Within DLPNO-CCSD(T)/CBS//B3LYP-D4 plus ωB97M-V/SMD solvation, aqueous-phase HO2⁻ oxidation of the Si-H bond, with SiH2(NH2)-H as a cluster model of hydrogen-rich nitride or polysilazane (extra explicit H2O: 3, etchant: 1 mol/L, reaction type: multistep oxidation) (remark: this method missed its lab check; the change with temperature is unreliable; probably overstates the barrier, as another protonated group would leave first) is found to have a log10 of the Eyring rate per bond in s⁻¹ (80 °C, 1 mol/L of etchant) of 3.8. Within LC-ωPBE-D3(BJ)/SMD//B3LYP-D4, HF2⁻-induced splitting of Si(OH)2F-OSiH3 (SiO2 model cluster) at its Si–O bond under aqueous conditions (with 4 extra explicit water molecules and 1 M etchant, via an associative route) (remark: this method missed its lab check; the change with temperature is unreliable) is found to have a log10 of the Eyring rate per bond in s⁻¹ (80 °C, 1 mol/L of etchant) of 5.8. the silicon nitride wet-etch step in which aqueous HF with HCl breaks the Si-N bond of the model cluster SiH(OH)2-NHSiH3 (3 additional explicit water molecules, 1 M preassociated etchant, associative pathway) was studied in ωB97M-V/C-PCM//B3LYP-D4 (remark: this method missed its lab check; the change with temperature is unreliable; ωB97M-V's Si-N barriers are far below those from measured etch rates), where its log10 of the Eyring rate per bond in s⁻¹ (80 °C, 1 mol/L of preassociated etchant) equals 8.7. Within PBE0-D3(BJ)/SMD//B3LYP-D4, the breaking of the Ga-N bond in a cluster model of GaN, GaCl2(H2O)-NHGa(OH)2(H2O), on reaction with HF in the aqueous phase (3 additional explicit water molecules, 1 M etchant, pathway in which the metal first binds the incoming group) (remark: this method missed its lab check; the change with temperature is unreliable; the metal has fewer neighbors than in many solids, so may react far more easily than its film; the metal may hold too few waters; ωB97M-V's barriers on metals are below measured ones; forms with a further bridge, which can be much lower, were left out) is found to have a log10 of the Eyring rate per bond in s⁻¹ (80 °C, 1 mol/L of etchant) of 3.2.